r²SCAN gives Se2S [C2] a refractive index nb (E ∥ b) of 2.489, a na of 2.678 and a refractive index for light polarized along the c axis of 3.341.
r²SCAN predicts that MoSeS [P-6m2] has a n (E ⊥ c) of 3.940 and a refractive index for light polarized along the c axis of 2.525.
r²SCAN predicts that Ca4BiPO [I4mm] has a n (E ⊥ c) of 2.767 and a refractive index for light polarized along the c axis of 2.666.
r²SCAN predicts that phospham (PN2H) [P212121] has a na of 1.936, a refractive index nb (E ∥ b) of 1.826 and a refractive index for light polarized along the c axis of 1.874.
r²SCAN gives BaMg2Ga2N4 [Cm] a n for E ∥ (θ = 2° from z, φ = 180° from x) of 2.383, a refractive index nb (E ∥ b) of 2.406 and a n for E ∥ (θ = 88° from z, φ = 0° from x) of 2.432.
r2SCAN and r2SCAN+rVV10 predicts that W2MoSe4S2 [P3m1] has a n (E ⊥ c) of 3.767 and a refractive index for light polarized along the c axis of 2.316.
r²SCAN predicts that LaY3(BO3)4 [R32] has a n (E ⊥ c) of 1.810 and a refractive index for light polarized along the c axis of 1.730.
r²SCAN gives YSiBO5 [P31] a n (E ⊥ c) of 1.784 and a refractive index for light polarized along the c axis of 1.802.
r²SCAN predicts that HfSnSi2O7 [C2] has a n for E ∥ (θ = 1° from z, φ = 180° from x) of 1.893, a refractive index nb (E ∥ b) of 1.963 and a na of 2.008.
r²SCAN predicts that CaZr(AsO4)2 [I-4m2] has a n (E ⊥ c) of 1.852 and a refractive index for light polarized along the c axis of 2.011.
r²SCAN predicts that BeSnAsP [Cc] has a n for E ∥ (θ = 20° from z, φ = 180° from x) of 3.178, a refractive index nb (E ∥ b) of 3.296 and a n for E ∥ (θ = 70° from z, φ = 0° from x) of 3.309.
r²SCAN gives Hf3O3N2 [Cm] a n for E ∥ (θ = 86° from z, φ = 180° from x) of 2.131, a n for E ∥ (θ = 4° from z, φ = 0° from x) of 2.248 and a refractive index nb (E ∥ b) of 2.351.
r²SCAN predicts that barium magnesium orthosilicate (BaMgSiO4) [P63] has a n (E ⊥ c) of 1.672 and a refractive index for light polarized along the c axis of 1.673.
r²SCAN predicts that Ca3Lu4O9 [R3] has a n (E ⊥ c) of 1.922 and a refractive index for light polarized along the c axis of 1.936.
r2SCAN and r2SCAN+rVV10 gives trigonal selenium a n (E ⊥ c) of 2.990 and a refractive index for light polarized along the c axis of 3.765. Experimentally, it has a refractive index of 2.744 (trigonal, at 4000 nm, in the basal plane) and a refractive index of 3.46 (single crystal, at 3390 nm, along c).
r2SCAN and r2SCAN+rVV10 predicts that InAsS4 [I-4] has a n (E ⊥ c) of 2.325 and a refractive index for light polarized along the c axis of 2.392.
r²SCAN gives Zn3In2Te6 [R3] a n (E ⊥ c) of 2.903 and a refractive index for light polarized along the c axis of 2.884.
r²SCAN predicts that CaTi2O2(PO4)2 [Fdd2] has a na of 2.057, a refractive index nb (E ∥ b) of 1.847 and a refractive index for light polarized along the c axis of 1.972.
r²SCAN gives TiP2S6 [Fdd2] a na of 2.063, a refractive index nb (E ∥ b) of 2.305 and a refractive index for light polarized along the c axis of 2.652.
r2SCAN and r2SCAN+rVV10 predicts that Ca2MgSbAs [Cmc21] has a na of 2.907, a refractive index nb (E ∥ b) of 2.906 and a refractive index for light polarized along the c axis of 2.888.
r2SCAN and r2SCAN+rVV10 predicts that ErAgTe2 [P-421m] has a n (E ⊥ c) of 3.189 and a refractive index for light polarized along the c axis of 3.055.
r2SCAN and r2SCAN+rVV10 gives Mg2HgSe3 [Cc] a refractive index nb (E ∥ b) of 2.351, a n for E ∥ (θ = 87° from z, φ = 180° from x) of 2.359 and a n for E ∥ (θ = 3° from z, φ = 0° from x) of 2.391.
r²SCAN predicts that Ba(OH)2·H2O [Pmc21] has a na of 1.687, a refractive index nb (E ∥ b) of 1.647 and a refractive index for light polarized along the c axis of 1.623.
r²SCAN predicts that Sr3GeO5 [I4cm] has a n (E ⊥ c) of 1.842 and a refractive index for light polarized along the c axis of 1.859.